Computed values

harmonic transition-state theory on RPBE//rev-vdW-DF2 predicts that CCH$_2$CH$_2$CCCH$_2$CHC(ads) → CCH$_2$CH$_2$C(ads) + CCH$_2$CHC(ads) on O-covered Ir(211), initial O coverage 3.7 atoms nm⁻² (1.09 nm² cell) has a log10 of the reverse rate coefficient in s⁻¹ per surface site at 300 °C, for unit coverages of the reacting species of 3.5.
detailed balance with unit sticking on RPBE//rev-vdW-DF2 predicts that the Al(N(CH$_3$)$_2$)2F adsorbate on the (110) face of RhAl terminated by aluminum and rhodium (remark: the same calculation in rev-vdW-DF2 missed its lab check on binding energies) has a log10 of the desorption rate constant in s⁻¹ at 200 °C of 7.7, a log10 of the desorption rate constant in s⁻¹ at 300 °C of 9.8 and a log10 of the desorption rate constant in s⁻¹ at 400 °C of 11.2.
RPBE gives Si substituting for Ni at the coincidence interface of NiAl(110) with Si-terminated 3C-SiC(111) (one solute atom per 1.16 nm², matched at 10:14 surface cells, rotated by 10.9°, SiC strained by 1.4% and -0.6%) (remark: the same calculation in r2SCAN missed its lab check; an idealized interface, with no sites tried inside the SiC) a change in ideal work of separation per segregant atom, Rice-Wang thermodynamic model, segregant on the NiAl fracture surface (negative if embrittling) of -0.31 eV.
DFT-r2SCAN gives P6_3mc ZnO with a substitutional Sb_Zn concentration of 5.9×10²⁰ cm⁻³ (1.39% of Zn sites) (periodic array of neutral dopants, at the undoped r2SCAN lattice, site symmetry 3m, no spin-orbit coupling) (remark: the same calculation in HSE06 missed its lab check; another form is close in energy, and other methods may prefer it) a Fermi level position above the VBM of 2.192 eV, a blue shift of the absorption edge of 1.047 eV, an electron conductivity effective mass of 0.427 mₑ and an intraband plasma frequency of 1.38 eV.
r2SCAN with HSE06 band edges gives the $\mathrm{Li_{i}}$ defect in 4H-SiC in P6$_3$mc, hexagonal (with the pure elements as reservoirs) (remark: a lower state may be missing; not checked against measurements) a formation energy with the Fermi level at midgap of 1.21 eV and an equilibrium charge state for a mid-gap Fermi level of 1 e.
r2SCAN+rVV10 predicts that the reaction O-H* + MoCl5 → O-MoCl4* + HCl at a full inhibitor layer of butylsilane (bound by SiH3(nBu) + H* → SiC4H11* + H2; 2.7 per nm²) on amorphous Al$_2$O$_3$ with 7.2 OH per 100 Å² of surface (1.11 nm² cell) (remark: not checked against measurements; an unconfirmed saddle; one patch of a glass that a learned potential made; the slab has a lower form) has a transition-state energy relative to the separated reactants of 0.21 eV, a reaction barrier from the adsorbed state of 1.27 eV and an inhibitor-induced shift in transition-state energy (inhibited minus uninhibited surface, each at its best site) of 1.53 eV.
PW6B95-D3(BJ)//ωB97X-D3(BJ) gives the reactant complex of the gas-phase protolysis AlF3 + HN(CH3)2 → Al(N(CH3)2)F2 + HF (singlet) (remark: not checked against measurements) a relative enthalpy at 298 K (vs. separated reactants) of -185.6 kJ/mol.
rev-vdW-DF2 predicts that the band of the wag of NH2 bonded to Si (one mode per cell) on a-Si$_3$N$_4$ surface model with NH$_2$ and NH terminations (areal densities of 4.3 and 4.3 nm⁻², respectively) (1.2 nm² cell) (remark: not checked against measurements; one small patch, and a learned potential made the glass; less sure, as it couples to atoms that were held) has an IR intensity per cell with the field normal to the surface of 20 km/mol.
DFT-PBEsol gives O-deficient orthorhombic Pca2_1 Hf$_{0.75}$Zr$_{0.25}$O$_2$ with uncompensated vacancies on 4.69% of the O sites (stress-free, one quasi-random Hf24Zr8O61 cell, single domain, axis 1 the long one and 3 along the polarization as counted from fluorite) (remark: not checked against measurements) an elastic stiffness constant C$_{44}$ of 85 GPa, an elastic stiffness constant C$_{55}$ of 86 GPa and an elastic stiffness constant C$_{66}$ of 125 GPa.
PBE0-D3(BJ) gives the gas-phase reaction SiCl3OCH3 → SiCl3O + CH3 (remark: not checked against measurements) a reaction enthalpy at 298 K of 400.4 kJ/mol and a ΔS$_{reaction}$ (T = 298 K, P = 1 bar) of 162 J/(mol K).
transition-state theory on optB88-vdW//r2SCAN+rVV10 gives the reaction O-H* + MoO2Cl2 → O-MoO2Cl* + HCl at a full inhibitor layer of aniline (bound by aniline + OH* → C6H6N* + H2O; 4.2 per nm²), less one molecule per cell, on amorphous HfO$_2$ with 6.7 OH per 100 Å² of surface (1.19 nm² cell, gas at 10 Pa) (remark: not checked against measurements; a higher saddle may lie on the way; one patch of a glass that a learned potential made; with estimated vibrations) a log10 of the net rate per site in s⁻¹ at 250 °C, ignoring competing reactions of -0.1, a log10 of the net rate per site in s⁻¹ at 400 °C, ignoring competing reactions of -0.3 and a log10 of the net rate per site in s⁻¹ at 550 °C, ignoring competing reactions of -0.5.
HSE06 ΔSCF on r2SCAN+rVV10 geometries gives a C atom (bonded to 3 H and F) of intact adsorbed CH3F on bare Si(100), with buckled dimers (p(2×2)) (coverage 0.85 per nm²) (remark: not checked against measurements; less sure, as electrons probably drifted into a level that the hole pulls down) a C 1s core-level shift (CLS) referenced to C coordinated by 3 H and F in gas-phase CH$_3$F of -1.02 eV.
ωB97X-D3(BJ) predicts that gaseous MgClI⁺ (doublet, cation of: chloroiodomagnesium) has a Hirshfeld partial charge on magnesium of 0.81 e, a Hirshfeld partial charge on chlorine of -0.27 e, a Hirshfeld partial charge on iodine of 0.46 e, an integrated spin density on the Mg atom (Hirshfeld partitioning) of 0.03, an integrated spin density on the Cl atom (Hirshfeld partitioning) of 0.00 and an integrated spin density on the I atom (Hirshfeld partitioning) of 0.97.
DFT-r2SCAN gives Er-substituted wurtzite GaN (50% cation-site substitution) (stress-free, one quasi-random Ga24Er24N48 cell, single domain) (remark: the same calculation in r2SCAN+rVV10 missed its lab check; uncertain, as one strain is very soft) a piezoelectric strain coefficient d$_{33}$ of 32.7 pm/V, a piezoelectric strain coefficient d$_{31}$ of -13.5 pm/V and a piezoelectric strain coefficient d$_{15}$ of -2.9 pm/V.
LAK on r2SCAN geometries predicts that a Ga atom (bonded to 4 O at 1.82 to 1.89 Å) (the higher in coupling of 2 such) in amorphous oxide with a metal composition of In:Ga:Zn = 2:2:1 (defect-free, quenched sample 1) (remark: such values missed their lab check; a learned potential made the glass) has a ⁷¹Ga quadrupolar coupling constant C_Q of 9.1 MHz.
ωB97M-V/C-PCM//B3LYP-D4 gives the aqueous cleavage of the Si-N bond of SiF3-NH2 (a cluster model of silicon nitride) by water (3 further explicit waters, in pure water, associative path) (remark: this method missed its lab check) a Gibbs energy change ΔG for forming the prereaction complex from the separated reactants at 25 °C of 25.2 kJ/mol, a Gibbs free energy of the first intermediate (adduct) relative to the separated reactants at 25 °C of 13.5 kJ/mol, a ΔG(IM2) relative to isolated reactants (adduct, T = 25 °C) of 26.1 kJ/mol, a Gibbs energy ΔG at 25 °C of the third intermediate (an adduct) referenced to infinitely separated reactants of -44.7 kJ/mol, a Gibbs free energy of the fourth transition state (Si-N bond cleavage) relative to the separated reactants at 25 °C of -10.0 kJ/mol and a Gibbs free energy of the product complex relative to the separated reactants at 25 °C of -80.8 kJ/mol.